Simulation summary

Crystal & Space group & Method & Result \\
\hline
RbAgCoCl4 & P21/m & r2SCAN+U+rVV10 & electron occupation of the 4p subshell per rubidium atom 6.0; Rb 4p-band center vs. VBM (occupied states) -9.51 eV; electron occupation of the 4d subshell per silver atom 9.9; Ag 4d-band center vs. VBM (occupied states) -1.55 eV; electron occupation of the 3d subshell per cobalt atom 7.2; Co 3d-band center vs. VBM (occupied states) -3.22 eV \\
orthorhombic Sc$_3$Pt$_4$In$_4$ & #71 & r2SCAN & electron occupation of the 5p subshell per indium atom 2.2; occupied In 5p band center relative to the Fermi level -3.51 eV \\
triclinic Ca$_5$AlTi$_3$NbSi$_5$O$_{25}$ & #2 & r2SCAN & electron occupation of the 3p subshell per aluminum atom 0.7; Al 3p-band center vs. VBM (occupied states) -3.88 eV; electron occupation of the 3d subshell per titanium atom 1.9; Ti 3d-band center vs. VBM (occupied states) -3.09 eV; electron occupation of the 4d subshell per niobium atom 2.5; Nb 4d-band center vs. VBM (occupied states) -3.75 eV \\
tetragonal ThNAt & #129 & r2SCAN+rVV10 & electron occupation of the 6d subshell per thorium atom 1.9; Th 6d-band center vs. VBM (occupied states) -2.54 eV; electron occupation of the 5f subshell per thorium atom 0.7; Th 5f-band center vs. VBM (occupied states) -1.34 eV; electron occupation of the 2p subshell per nitrogen atom 3.8; N 2p-band center vs. VBM (occupied states) -1.77 eV \\
monoclinic PdSbAs$_2$ & #12 & r2SCAN & electron occupation of the 4d subshell per palladium atom 9.2; occupied Pd 4d band center relative to the Fermi level -3.46 eV; electron occupation of the 5s subshell per antimony atom 1.8; occupied Sb 5s band center relative to the Fermi level -9.22 eV; electron occupation of the 5p subshell per antimony atom 3.0; occupied Sb 5p band center relative to the Fermi level -3.49 eV \\
monoclinic Ba$_2$Ca(HPO$_4$)$_2$(H$_2$PO$_4$)$_2$ & #14 & r2SCAN & electron occupation of the 2p subshell per oxygen atom 5.1; O 2p-band center vs. VBM (occupied states) -2.59 eV \\
triclinic Tl$_2$NpTe$_2$O$_8$ & #2 & r2SCAN+U & electron occupation of the 2p subshell per oxygen atom 4.7; O 2p-band center vs. VBM (occupied states) -2.62 eV \\
trigonal MnAlIrO$_6$ & #163 & r2SCAN+U & electron occupation of the 2p subshell per oxygen atom 4.9; occupied O 2p band center relative to the Fermi level -4.10 eV \\
monoclinic AlPoI & #14 & r2SCAN+rVV10 & electron occupation of the 3p subshell per aluminum atom 1.8; electron occupation of the 6p subshell per polonium atom 4.2; Po 6p-band center vs. VBM (occupied states) -1.89 eV; electron occupation of the 5p subshell per iodine atom 5.3; I 5p-band center vs. VBM (occupied states) -1.76 eV \\
monoclinic Na$_2$Ag$_2$NiCl$_6$ & #12 & r2SCAN+U+rVV10 & electron occupation of the 4d subshell per silver atom 9.9; Ag 4d-band center vs. VBM (occupied states) -1.70 eV; electron occupation of the 3d subshell per nickel atom 8.3; Ni 3d-band center vs. VBM (occupied states) -3.78 eV; electron occupation of the 3p subshell per chlorine atom 5.6; Cl 3p-band center vs. VBM (occupied states) -2.67 eV \\
tetragonal Zn$_2$GaPN$_4$ & #82 & r2SCAN & electron occupation of the 3d subshell per zinc atom 10; Zn 3d-band center vs. VBM (occupied states) -5.44 eV; electron occupation of the 4s subshell per gallium atom 0.7; Ga 4s-band center vs. VBM (occupied states) -8.31 eV; electron occupation of the 4p subshell per gallium atom 1.1; Ga 4p-band center vs. VBM (occupied states) -4.63 eV \\
orthorhombic SrMg$_2$Au & #63 & r2SCAN & electron occupation of the 5d subshell per gold atom 9.8; occupied Au 5d band center relative to the Fermi level -4.98 eV \\